When the band of the bend of OH bonded to Si (the 3rd highest in wavenumber of 3 such; one mode per cell) at the reacting site before the step Ge-O-H* + Hf(NMe2)4 → Ge-O-Hf(NMe2)3* + HNMe2 (earlier: GeCl4 binds at O-H and loses Cl as HCl, then H2O replaces the grafted group's Cl with OH, releasing HCl (three times)) on low-cristobalite SiO2(101) (single-silanol coverage: 4.9 nm⁻²) (cell area 1.6 nm²) is calculated with PBEsol (remark: not checked against measurements), the infrared band strength per cell for out-of-plane polarisation is 88 km/mol.